Computed values

| Formula | Space group | Method | Result |
|---|---|---|---|
| MnAu2 | I4/mmm | DFT-HSE06 | calculated energy gap 0.00 eV |
| NbVIr2 | P4/mmm | optB86b-vdW | V/N 14.8 Å³ per atom |